1. orthorhombic Al8SiO14 in Pmc2_1: DFT (r2SCAN) first-neighbor distance r(Si–O) 1.60 Å, first-neighbor distance r(Al–O) 1.68 Å
2. V5Cr6Al in Immm: DFT (r2SCAN) first-neighbor distance r(V–Cr) 2.52 Å, first-neighbor distance r(Cr–Al) 2.63 Å
3. triclinic CoV3(PO4)6 in P1: r²SCAN+U first-neighbor distance r(P–O) 1.49 Å, first-neighbor distance r(V–O) 1.80 Å, first-neighbor distance r(Co–O) 1.91 Å
4. monoclinic BaLaAgTe3 in P2_1/m: r²SCAN+rVV10 first-neighbor distance r(Ag–Te) 2.86 Å, first-neighbor distance r(La–Te) 3.17 Å, first-neighbor distance r(Ba–Te) 3.51 Å
5. M'-TmTaO4: DFT (r2SCAN) first-neighbor distance r(Ta–O) 1.87 Å, first-neighbor distance r(Tm–O) 2.25 Å
6. orthorhombic PaTeClO6 in Imma: DFT (r2SCAN) first-neighbor distance r(Cl–O) 1.69 Å, first-neighbor distance r(Te–O) 1.91 Å, first-neighbor distance r(Pa–O) 2.09 Å
7. monoclinic ErP3O9 in Cc: DFT (r2SCAN) first-neighbor distance r(P–O) 1.48 Å, first-neighbor distance r(Er–O) 2.20 Å
8. orthorhombic ErSCl in Pmmn: r²SCAN+rVV10 first-neighbor distance r(Er–Cl) 2.63 Å, first-neighbor distance r(Er–S) 2.68 Å
9. orthorhombic Tl2TeBr in Cmcm: r²SCAN+rVV10 shortest Te–Te distance 3.04 Å, first-neighbor distance r(Tl–Te) 3.22 Å, first-neighbor distance r(Tl–Br) 3.40 Å
10. triclinic Li2InVF6 in P1: r²SCAN+U first-neighbor distance r(Li–F) 1.81 Å, first-neighbor distance r(V–F) 1.87 Å, first-neighbor distance r(In–F) 2.59 Å
11. orthorhombic Sr3Ga4 in Immm: DFT (r2SCAN) shortest Ga–Ga distance 2.51 Å, first-neighbor distance r(Sr–Ga) 3.30 Å
12. rhombohedral Co2Fe3Ti(PO4)6 in R3: r²SCAN+U first-neighbor distance r(P–O) 1.51 Å, first-neighbor distance r(Ti–O) 1.87 Å, first-neighbor distance r(Fe–O) 1.91 Å, first-neighbor distance r(Co–O) 2.07 Å
13. tetragonal CrMnPt14 in P4/mmm: DFT (r2SCAN) first-neighbor distance r(Cr–Pt) 2.74 Å, first-neighbor distance r(Mn–Pt) 2.74 Å, shortest Pt–Pt distance 2.74 Å
14. cubic ordered Sr0.75Ca0.25 in Pm-3m: DFT (r2SCAN) first-neighbor distance r(Sr–Ca) 4.22 Å, shortest Sr–Sr distance 4.22 Å
15. monoclinic BiCuMgS3 in P2_1/m: DFT (r2SCAN) first-neighbor distance r(Cu–S) 2.32 Å, first-neighbor distance r(Mg–S) 2.51 Å, first-neighbor distance r(Bi–S) 2.81 Å
16. NaTlHfF6 in P-31c: DFT (r2SCAN) first-neighbor distance r(Hf–F) 2.01 Å, first-neighbor distance r(Na–F) 2.30 Å, first-neighbor distance r(Tl–F) 2.81 Å
17. Ni4RhZn5 in P4/mmm: DFT (r2SCAN) first-neighbor distance r(Ni–Zn) 2.47 Å, first-neighbor distance r(Rh–Zn) 2.56 Å
18. Sr2CoPtO6 in P21/c: r²SCAN+U first-neighbor distance r(Co–O) 1.90 Å, first-neighbor distance r(Pt–O) 1.98 Å, first-neighbor distance r(Sr–O) 2.52 Å
19. triclinic C10H12Br8MnN6 in P-1: r²SCAN+rVV10 first-neighbor distance r(N–H) 1.01 Å, first-neighbor distance r(C–H) 1.08 Å, first-neighbor distance r(C–N) 1.33 Å, shortest C–C distance 1.38 Å, first-neighbor distance r(C–Br) 1.89 Å, first-neighbor distance r(H–Br) 2.42 Å
20. C9H6INO in P21/c: r²SCAN+rVV10 first-neighbor distance r(C–H) 1.08 Å, first-neighbor distance r(O–N) 1.29 Å, first-neighbor distance r(C–N) 1.34 Å, shortest C–C distance 1.37 Å, first-neighbor distance r(C–I) 2.12 Å
21. rhombohedral CaMg2Au2Zn2 in R-3m: DFT (r2SCAN) first-neighbor distance r(Au–Zn) 2.60 Å, first-neighbor distance r(Mg–Au) 2.78 Å, first-neighbor distance r(Ca–Zn) 3.25 Å
22. tetragonal La4YGa5 in P4/mmm: DFT (r2SCAN) first-neighbor distance r(Y–Ga) 3.08 Å, first-neighbor distance r(La–Ga) 3.25 Å
23. RbKCu2F8 in I-4: DFT (r2SCAN) first-neighbor distance r(Cu–F) 1.75 Å, first-neighbor distance r(K–F) 2.71 Å, first-neighbor distance r(Rb–F) 2.87 Å
24. triclinic C18H20N8O2Pt in P-1: r²SCAN+rVV10 first-neighbor distance r(O–H) 0.97 Å, first-neighbor distance r(N–H) 1.03 Å, first-neighbor distance r(C–H) 1.08 Å, first-neighbor distance r(C–N) 1.16 Å, shortest C–C distance 1.38 Å, first-neighbor distance r(Pt–C) 1.97 Å
25. PaPu2Zn6 in R-3m: DFT (r2SCAN) shortest Zn–Zn distance 2.69 Å, first-neighbor distance r(Pa–Pu) 2.83 Å
26. tetragonal SrCa2B18 in P4/mmm: DFT (r2SCAN) shortest B–B distance 1.67 Å, first-neighbor distance r(Ca–B) 3.05 Å, first-neighbor distance r(Sr–B) 3.06 Å
27. rhombohedral LaTiP2 in R-3m: DFT (r2SCAN) first-neighbor distance r(Ti–P) 2.58 Å, first-neighbor distance r(La–P) 2.93 Å
28. VO(SO4)·6H2O in P-1: r²SCAN+U+rVV10 first-neighbor distance r(H–O) 0.97 Å, first-neighbor distance r(S–O) 1.47 Å, first-neighbor distance r(V–O) 1.60 Å
29. monoclinic Sr3In2Al2 in C2/m: DFT (r2SCAN) shortest Al–Al distance 2.60 Å, first-neighbor distance r(In–Al) 2.80 Å, first-neighbor distance r(Sr–Al) 3.41 Å
30. monoclinic Yb2Pd3Ga9 in C2/c: DFT (r2SCAN) first-neighbor distance r(Pd–Ga) 2.56 Å, first-neighbor distance r(Yb–Ga) 2.98 Å
31. monoclinic PtAl in C2/m: DFT (r2SCAN) first-neighbor distance r(Pt–Al) 2.57 Å
32. Cu3Au4 in I4/mmm: DFT (r2SCAN) shortest Cu–Cu distance 2.47 Å, first-neighbor distance r(Cu–Au) 2.65 Å